Computed values

Ba3Hf2O7 (I4/mmm) by r2SCAN meta-GGA → Ba 5p orbital occupancy per atom 5.9, normalized first moment of the occupied Ba 5p projected density of states about the VBM -10.59 eV, Hf 5d orbital occupancy per atom 1.8, normalized first moment of the occupied Hf 5d projected density of states about the VBM -2.62 eV, O 2p orbital occupancy per atom 5.2, normalized first moment of the occupied O 2p projected density of states about the VBM -1.52 eV
Ce<sub>2</sub>Ir<sub>2</sub>Pb (#127) by r2SCAN meta-GGA → Pb 6s orbital occupancy per atom 1.5, occupied Pb 6s band center relative to the Fermi level -8.95 eV, Pb 6p orbital occupancy per atom 2.4, occupied Pb 6p band center relative to the Fermi level -2.70 eV
La<sub>2</sub>Pt<sub>4</sub>Si<sub>3</sub>Sb (#115) by r2SCAN meta-GGA → La 5d orbital occupancy per atom 2.2, occupied La 5d band center relative to the Fermi level -2.97 eV, La 4f orbital occupancy per atom 0.2, occupied La 4f band center relative to the Fermi level -2.33 eV, Pt 5d orbital occupancy per atom 8.9, occupied Pt 5d band center relative to the Fermi level -4.13 eV
AgNbWO<sub>6</sub> (#163) by r2SCAN meta-GGA → Ag 4d orbital occupancy per atom 9.8, normalized first moment of the occupied Ag 4d projected density of states about the VBM -1.37 eV, Nb 4d orbital occupancy per atom 2.5, normalized first moment of the occupied Nb 4d projected density of states about the VBM -5.21 eV, W 5d orbital occupancy per atom 3.0, normalized first moment of the occupied W 5d projected density of states about the VBM -5.75 eV
Zn2Al2S5 (P21) by r2SCAN meta-GGA → Zn 3d orbital occupancy per atom 10, normalized first moment of the occupied Zn 3d projected density of states about the VBM -5.92 eV, Al 3p orbital occupancy per atom 1.6, S 3p orbital occupancy per atom 4.9, normalized first moment of the occupied S 3p projected density of states about the VBM -2.23 eV
ScMgZrRu (#99) by r2SCAN meta-GGA → Sc 3d orbital occupancy per atom 1.9, occupied Sc 3d band center relative to the Fermi level -1.84 eV, Zr 4d orbital occupancy per atom 3.2, occupied Zr 4d band center relative to the Fermi level -1.98 eV, Ru 4d orbital occupancy per atom 7.4, occupied Ru 4d band center relative to the Fermi level -2.52 eV
ScCo<sub>4</sub>Sn<sub>6</sub> (#121) by r2SCAN meta-GGA → Sn 5p orbital occupancy per atom 2.7, occupied Sn 5p band center relative to the Fermi level -3.81 eV
Ni<sub>4</sub>As (#87) by r2SCAN meta-GGA → Ni 3d orbital occupancy per atom 8.9, occupied Ni 3d band center relative to the Fermi level -1.94 eV, As 4s orbital occupancy per atom 1.6, occupied As 4s band center relative to the Fermi level -12.95 eV, As 4p orbital occupancy per atom 3.8, occupied As 4p band center relative to the Fermi level -5.81 eV
WIr<sub>2</sub>Al<sub>8</sub> (#71) by r2SCAN meta-GGA → W 5d orbital occupancy per atom 5.5, occupied W 5d band center relative to the Fermi level -2.75 eV, Ir 5d orbital occupancy per atom 8.2, occupied Ir 5d band center relative to the Fermi level -3.89 eV, Al 3p orbital occupancy per atom 2.1, occupied Al 3p band center relative to the Fermi level -4.73 eV
Sr<sub>10</sub>Al<sub>4</sub>Si<sub>6</sub>O (#71) by r2SCAN meta-GGA → Al 3p orbital occupancy per atom 2.5, occupied Al 3p band center relative to the Fermi level -2.52 eV, Si 3p orbital occupancy per atom 3.9, occupied Si 3p band center relative to the Fermi level -1.29 eV, O 2p orbital occupancy per atom 5.4, occupied O 2p band center relative to the Fermi level -3.64 eV
Sc<sub>4</sub>Pd<sub>2</sub>CuIn (#166) by r2SCAN meta-GGA → Sc 3d orbital occupancy per atom 1.8, occupied Sc 3d band center relative to the Fermi level -2.08 eV, Pd 4d orbital occupancy per atom 9.3, occupied Pd 4d band center relative to the Fermi level -3.57 eV, Cu 3d orbital occupancy per atom 9.7, occupied Cu 3d band center relative to the Fermi level -3.41 eV
HgSe (#59) by r2SCAN+rVV10 → Hg 5d orbital occupancy per atom 9.9, occupied Hg 5d band center relative to the Fermi level -6.86 eV, Se 4p orbital occupancy per atom 4.9, occupied Se 4p band center relative to the Fermi level -2.60 eV
BiSbTe<sub>3</sub> (#11) by r2SCAN+rVV10 → Bi 6s orbital occupancy per atom 2.0, normalized first moment of the occupied Bi 6s projected density of states about the VBM -10.92 eV, Bi 6p orbital occupancy per atom 2.6, Sb 5s orbital occupancy per atom 1.9, normalized first moment of the occupied Sb 5s projected density of states about the VBM -8.73 eV, Sb 5p orbital occupancy per atom 2.7
Ba<sub>3</sub>Sc<sub>2</sub>Ge<sub>4</sub>O<sub>14</sub> (#5) by r2SCAN meta-GGA → Ba 5p orbital occupancy per atom 5.9, normalized first moment of the occupied Ba 5p projected density of states about the VBM -10.44 eV, Sc 3d orbital occupancy per atom 1.2, normalized first moment of the occupied Sc 3d projected density of states about the VBM -2.11 eV, Ge 4s orbital occupancy per atom 0.5, normalized first moment of the occupied Ge 4s projected density of states about the VBM -7.45 eV
Ca<sub>12</sub>MgCu<sub>5</sub> (#71) by r2SCAN meta-GGA → Cu 3d orbital occupancy per atom 9.9, occupied Cu 3d band center relative to the Fermi level -2.97 eV
LaPd<sub>5</sub>Sn (#123) by r2SCAN meta-GGA → La 5d orbital occupancy per atom 2.2, occupied La 5d band center relative to the Fermi level -3.08 eV, La 4f orbital occupancy per atom 0.2, occupied La 4f band center relative to the Fermi level -2.71 eV, Pd 4d orbital occupancy per atom 9.3, occupied Pd 4d band center relative to the Fermi level -3.04 eV
Pd<sub>14</sub>AgSb (#123) by r2SCAN meta-GGA → Pd 4d orbital occupancy per atom 9.3, occupied Pd 4d band center relative to the Fermi level -2.45 eV, Ag 4d orbital occupancy per atom 9.8, occupied Ag 4d band center relative to the Fermi level -4.23 eV, Sb 5s orbital occupancy per atom 1.5, occupied Sb 5s band center relative to the Fermi level -10.33 eV
Ce<sub>2</sub>Pt<sub>7</sub>Si<sub>4</sub> (#62) by r2SCAN meta-GGA → Si 3p orbital occupancy per atom 2.8, occupied Si 3p band center relative to the Fermi level -4.46 eV
Li<sub>2</sub>RhF<sub>6</sub> (#136) by r2SCAN meta-GGA → Rh 4d orbital occupancy per atom 6.6, normalized first moment of the occupied Rh 4d projected density of states about the VBM -3.39 eV, F 2p orbital occupancy per atom 5.6, normalized first moment of the occupied F 2p projected density of states about the VBM -3.81 eV
BaAlSbS<sub>4</sub> (#11) by r2SCAN+rVV10 → Ba 5p orbital occupancy per atom 6.0, normalized first moment of the occupied Ba 5p projected density of states about the VBM -12.17 eV, Al 3p orbital occupancy per atom 1.7, Sb 5s orbital occupancy per atom 1.8, normalized first moment of the occupied Sb 5s projected density of states about the VBM -7.88 eV, Sb 5p orbital occupancy per atom 2.3
CeSe4Tl4 (C2/m) by r2SCAN+rVV10 → Se 4p orbital occupancy per atom 4.4, normalized first moment of the occupied Se 4p projected density of states about the VBM -1.84 eV
KSr<sub>2</sub>NpO<sub>5</sub> (#71) by r2SCAN+U → K 3p orbital occupancy per atom 6.0, normalized first moment of the occupied K 3p projected density of states about the VBM -14.25 eV, Np 6d orbital occupancy per atom 1.6, normalized first moment of the occupied Np 6d projected density of states about the VBM -3.97 eV, Np 5f orbital occupancy per atom 3.6, normalized first moment of the occupied Np 5f projected density of states about the VBM -1.66 eV
NaLuCl<sub>4</sub> (#60) by r2SCAN+rVV10 → Lu 5d orbital occupancy per atom 1.7, Lu 4f orbital occupancy per atom 14, normalized first moment of the occupied Lu 4f projected density of states about the VBM -2.64 eV, Cl 3p orbital occupancy per atom 5.5, normalized first moment of the occupied Cl 3p projected density of states about the VBM -1.31 eV
Mg(BC<sub>4</sub>N<sub>4</sub>)<sub>2</sub>·2H<sub>2</sub>O (#122) by r2SCAN+rVV10 → N 2p orbital occupancy per atom 3.5, normalized first moment of the occupied N 2p projected density of states about the VBM -1.77 eV, H 1s orbital occupancy per atom 0.4, normalized first moment of the occupied H 1s projected density of states about the VBM -5.71 eV
MgNiF<sub>5</sub> (#15) by r2SCAN+U → Ni 3d orbital occupancy per atom 7.8, normalized first moment of the occupied Ni 3d projected density of states about the VBM -2.93 eV, F 2p orbital occupancy per atom 5.7, normalized first moment of the occupied F 2p projected density of states about the VBM -2.43 eV
Fe<sub>7</sub>Sb<sub>10</sub>O<sub>18</sub>Cl<sub>8</sub> (#2) by r2SCAN+U+rVV10 → O 2p orbital occupancy per atom 5.1, normalized first moment of the occupied O 2p projected density of states about the VBM -4.26 eV, Cl 3p orbital occupancy per atom 5.6, normalized first moment of the occupied Cl 3p projected density of states about the VBM -3.11 eV
ScRhPtIn (#119) by r2SCAN meta-GGA → Sc 3d orbital occupancy per atom 1.8, occupied Sc 3d band center relative to the Fermi level -2.85 eV, Rh 4d orbital occupancy per atom 8.5, occupied Rh 4d band center relative to the Fermi level -2.49 eV, Pt 5d orbital occupancy per atom 9.0, occupied Pt 5d band center relative to the Fermi level -3.84 eV
PdTeSe (#31) by r2SCAN meta-GGA → Pd 4d orbital occupancy per atom 9.1, occupied Pd 4d band center relative to the Fermi level -3.45 eV, Te 5s orbital occupancy per atom 1.9, occupied Te 5s band center relative to the Fermi level -12.08 eV, Te 5p orbital occupancy per atom 3.9, occupied Te 5p band center relative to the Fermi level -4.19 eV
Cs3RbAu (Cmcm) by r2SCAN+rVV10 → Cs 5p orbital occupancy per atom 6.0, occupied Cs 5p band center relative to the Fermi level -10.87 eV, Rb 4p orbital occupancy per atom 6.0, occupied Rb 4p band center relative to the Fermi level -13.39 eV, Au 5d orbital occupancy per atom 9.9, occupied Au 5d band center relative to the Fermi level -4.19 eV
CuAs<sub>2</sub>O<sub>6</sub> (#15) by r2SCAN+U → Cu 3d orbital occupancy per atom 9.1, normalized first moment of the occupied Cu 3d projected density of states about the VBM -3.30 eV, As 4s orbital occupancy per atom 0.5, normalized first moment of the occupied As 4s projected density of states about the VBM -9.65 eV, As 4p orbital occupancy per atom 1.2, normalized first moment of the occupied As 4p projected density of states about the VBM -5.68 eV
LiGe2O2(AsO4) (C2/c) by r2SCAN meta-GGA → As 4p orbital occupancy per atom 1.6, normalized first moment of the occupied As 4p projected density of states about the VBM -4.41 eV, O 2p orbital occupancy per atom 5.0, normalized first moment of the occupied O 2p projected density of states about the VBM -3.52 eV
SrPt<sub>2</sub>GeSi (#129) by r2SCAN meta-GGA → Pt 5d orbital occupancy per atom 9.0, occupied Pt 5d band center relative to the Fermi level -3.94 eV, Ge 4s orbital occupancy per atom 1.6, occupied Ge 4s band center relative to the Fermi level -9.07 eV, Ge 4p orbital occupancy per atom 3.0, occupied Ge 4p band center relative to the Fermi level -3.73 eV